Simulation summary

## monoclinic HfO2 (No. 14), C_O-Zr_Hf pair, charge +3, spin 1/2, on the O site with 3 Hf at a mean 2.08 Å, about C1 symmetry
r2SCAN on HSE06 geometries results
total spin population on the C atoms: 0.54 electrons
total spin population on the Hf atoms: 0.16 electrons
total spin population on the O atoms: 0.29 electrons
total spin population on the Zr atoms: 0.01 electrons

## tetragonal GeO2, Tc_Ge, charge +2, spin 1/2, about D2h symmetry, nucleus: Ge with 6 O at 1.84 to 1.92 Å, 2.96 Å from the atom with the most spin, mean of 2 alike
r2SCAN on HSE06 geometries results
e²qQ/h of ⁷³Ge: 11.1 MHz
∫(ρ↑ − ρ↓) dV over the atom's Voronoi cell: 0.019 electrons

## gaseous Rh(CH3S)(chd), chd: 1,3-cyclohexadiene
ωB97X-D3(BJ) results
μ: 3.55 D

## amorphous indium gallium zinc oxide with an atomic ratio of In:Ga:Zn = 5:1:6, H atom (neighbours Zn at 1.64 Å (which has 3 O), Zn at 1.74 Å (3 O); nearest O at 2.65 and 2.88 Å) at an O vacancy holding one H (charge +1; as H on metal; the missing O was bonded to 1 In and 2 Zn; nearest metals Zn at 1.9 Å, Zn at 2.0 Å, In at 2.3 Å, Zn at 2.8 Å and Zn at 3.1 Å)
HSE06 on r2SCAN geometries results
remark: such values missed their lab check, which had only other elements; a learned potential made the glass; includes a lasting rearrangement of the glass
nuclear quadrupole coupling constant C_Q of ²H: 0.074 MHz
asymmetry parameter of the nuclear quadrupole interaction: 0.25

## amorphous In-Ga-Zn oxide (In:Ga:Zn = 3:2:1), In atom (bonded to 6 O; 3.31 Å from the defect) at interstitial H (charge -1; as H on metal; nearest metals In at 1.8 Å, In at 1.9 Å, Zn at 3.0 Å, In at 3.2 Å and Ga at 3.2 Å)
r2SCAN results
remark: such values missed their lab check, which had only other elements; a learned potential made the glass; usually not the lowest form at this charge; includes a lasting rearrangement of the glass; the sign means little, as η is near 1
¹¹⁵In nuclear quadrupole coupling constant (C_Q): -299 MHz
asymmetry parameter of the nuclear quadrupole interaction: 0.91

## MgAl2O4 spinel, K_Mg, with the pure elements as reservoirs
HSE06 results
remark: not checked against measurements
formation energy in the -1 charge state with the Fermi level at the valence band maximum: 9.41 eV

## gaseous RhI4, name: rhodium tetraiodide
binary-encounter-Bethe (BEB) theory on Hartree-Fock orbitals with an ωB97M-V threshold results
remark: not checked against measurements; its ionization threshold is unsure
total electron ionization cross section at 10 eV: 0.236 Å²

## amorphous In-Ga-Zn oxide (In:Ga:Zn = 1:3:6), O atom (neighbours Ga at 1.82 Å (which has 4 O), Zn at 2.00 Å (5 O), Zn at 2.01 Å (4 O), Zn at 2.41 Å (5 O)), defect-free, quenched sample 8, 1 eV broadening, energy scale calibrated to ZnO's measured peak
LAK with a full core hole on r2SCAN geometries results
remark: not checked against measurements; a learned potential made the glass
O K-edge XANES peak height (absolute cross section, peak 1 of 4): 0.99 Mb
oxygen K-edge photoabsorption cross section at peak 2 of 4: 0.91 Mb
O K-edge XANES intensity at the top of peak 3 of 4 (as a cross section): 0.45 Mb
peak absorption cross section σ_peak at the oxygen K edge (4th peak out of 4): 0.42 Mb

## GaSb, Ga_Sb-Te_Sb pair, charge -1, atom: Ga with 4 Ga at 2.42 to 2.43 Å, part of the defect
r2SCAN results
ground-state partial charge on gallium from Bader analysis: 0.02 e
change in Ga Bader charge relative to the perfect crystal: -0.29 e

## α-AlF3(11-20), reaction Al(C2H5)3* → Al vacancy + Al(C2H5)3(g) at a top Al atom (originally bonded to 5 F), 1.39 nm² cell
HSE06-D3(BJ)//r2SCAN+rVV10 results
remark: not checked against measurements; a state may be metastable
ΔE_des of the etch product: 2.18 eV

## AlN, Hf_Al-V_N pair, charge -1, spin 1/2, about C1 symmetry, nucleus: Al with 3 N at 1.93 to 1.95 Å, 2.83 Å from the atom with the most spin
PBEsol on HSE06 geometries results
remark: the isotropic part lacks core polarization
isotropic component of the aluminum-27 hyperfine interaction: 226 MHz
b(²⁷Al) = (A∥ − A_iso)/2: 14.4 MHz

## IrO2 (No. 136), carbon trapped by the iridium vacancy, C next to 3 O
RPBE on rescaled r2SCAN geometries results
remark: not checked against measurements
interstitial C–vacancy binding energy without zero-point correction (positive = attractive): 4.10 eV
zero-point-corrected vacancy binding energy E_bind of interstitial C (ZPE from r2SCAN, positive when binding is favorable): 4.07 eV

## B-O bond breaking by aqueous HF etchant in a B(OH)2-OSi(OH)3 cluster model of BSG (borosilicate glass), 4 further explicit waters, etchant at 1 mol/L, associative path
LC-ωPBE-D3(BJ)/SMD//B3LYP-D4 results
remark: this method missed its lab check; the change with temperature is unreliable
log10 k (Eyring, per bond, k in s⁻¹, 80 °C, 1 M etchant): 3.1

## reactant complex of the gas-phase abstraction Cu(Me-amd) + O → Cu(CH3NC(CH2)NCH3) + OH, triplet; Me-amd: N,N'-dimethylacetamidinate
ωB97X-D3(BJ) results
entropy minus the summed entropies of the isolated reactants, all at 1 bar and 298 K: -117.5 J/(mol K)
copper–oxygen interatomic distance for the additional bond joining the reactants: 1.76 Å
Mayer bond order of the additional Cu–O bond between the two reactants: 1.12
Hirshfeld fragment charge (first reactant): 0.35 e
net spin population on the first reactant fragment: 0.85

## 4H-SiC, Ti_Si-C_i pair, 4H polytype, charge -1, spin 1/2, on the quasi-cubic site of Si, about Cs symmetry, nucleus: Si with 4 C at 1.85 to 1.90 Å, 2.89 Å from the atom with the most spin, mean of 2 alike
HSE06 results
∫(ρ↑ − ρ↓) dV over the atom's Voronoi cell: 0.004 electrons
integrated s spin density inside the atomic PAW sphere: 0.002 electrons
net p-electron spin within the atom's projector augmented-wave sphere: 0.001 electrons

## bare (110) surface of RuO2, ordered monolayer of the phosphonic acid C6H7O3P (R-PO(OH)2 → RPO3H* + H*, R = phenyl, H* on a surface anion), 3.4 molecules per nm², 2 per cell
rev-vdW-DF2 results
remark: not checked against measurements; r2SCAN+rVV10's magnetism here may be an artefact
bare-surface work function Φ0: 5.68 eV

## gas-phase reaction between ZrCl4 and SiHCl yielding the insertion product Zr(SiHCl2)Cl3
ωB97X-D3(BJ) results
remark: the bond is only partly broken in the product
Hirshfeld partial charge on Zr in the reaction product: 0.49 e
Hirshfeld partial charge on Si in the reaction product: 0.21 e

## B-Nb2O5 (C2/c), La on Nb's site
r2SCAN results
minimum La–O interatomic distance in charge state -2: 2.20 Å
off-center displacement of La (charge state -2): 0.22 Å

## InGaZnO4 in the amorphous state, reaction Ga-O + H2O → Ga-OH + H-O of one molecule with one Ga-O bond, at one 1.84 Å bond picked as typical, with the attacked Ga bonded to 4 O, and the leaving O to 2 Ga and 1 Zn at angles of 115° and 122° to the bond, in the product
r2SCAN+rVV10 results
remark: a learned potential made the glass; other bonds change too; the attacked bond doesn't fully break
net Bader charge of the gallium atom under attack: 1.95 e
partial charge (Bader) on the leaving O: -1.31 e
q_Bader(O of the molecule): -1.31 e
q_Bader(transferred H): 0.65 e

## Si-Si bond cleavage in Si(SiH3)(OH)2-SiH3 (a cluster model of silicon) by HF in aqueous solution, 4 further explicit waters, etchant at 1 mol/L, associative path
PBE0-D3(BJ)/SMD//B3LYP-D4 results
remark: this method missed its lab check; the change with temperature is unreliable
log10 k (Eyring, per bond, k in s⁻¹, 80 °C, 1 M etchant): 0.5

## monoclinic ZrO2, F_O-Y_Zr pair, charge -1, spin 1/2, on the O site with 3 Zr at a mean 2.09 Å, about C1 symmetry, nucleus: Y with 6 O at 2.16 to 2.34 Å and 1 F at 2.24 Å, part of the defect, 4.24 Å from the atom with the most spin
HSE06 results
remark: hardly checked against measurements for such a metal; the isotropic part lacks core polarization
smallest-magnitude principal value of the ⁸⁹Y hyperfine tensor: 0.01 MHz
⁸⁹Y hyperfine A-tensor eigenvalue of second-largest magnitude: 0.05 MHz
⁸⁹Y hyperfine A-tensor eigenvalue of largest magnitude: 0.10 MHz

## aqueous-phase Ge–O hydrolysis of Ge(OH)3-OSiH3, a cluster mimicking the oxide on SiGe, with H3O⁺ as the acid, no further explicit waters, etchant at 1 mol/L, associative path
r2SCAN-D4/SMD//B3LYP-D4 results
remark: this method missed its lab check; the vibrations don't confirm a saddle; with so few waters the separated reactants lie too high, so the etchant seems too reactive
relative free energy of TS2 at 25 °C (Ge-O cleavage, separated reactants taken as zero): 44.6 kJ mol⁻¹

## InGaAs2, recoiling As atom, CuAu-ordered zinc blende structure, bonded to 2 Ga and 2 In, 144-atom cell at 0 K, kicked along [-1 0.25 0.08], 41° from pointing at a bonded neighbour, on a line that passes 1.6 Å from the Ga atom 1.9 Å ahead
r2SCAN molecular dynamics results
remark: not checked against measurements; from the kinematics of one head-on collision with a free atom
minimum hydrogen ion kinetic energy to reach the recoil threshold for any stable defect: 313 eV
minimum helium ion kinetic energy to reach the recoil threshold for any stable defect: 85.2 eV
minimum boron ion kinetic energy to reach the recoil threshold for any stable defect: 37.2 eV
minimum fluorine ion kinetic energy to reach the recoil threshold for any stable defect: 25.4 eV
minimum argon ion kinetic energy to reach the recoil threshold for any stable defect: 18.1 eV
minimum arsenic ion kinetic energy to reach the recoil threshold for any stable defect: 16.4 eV

## amorphous In-Ga-Zn oxide (In:Ga:Zn = 4:1:1), Ga atom (bonded to 5 O at 1.83 to 2.14 Å), defect-free, quenched sample 7
LAK on r2SCAN geometries results
remark: such values missed their lab check; a learned potential made the glass
⁷¹Ga quadrupole coupling constant (C_Q): -15.2 MHz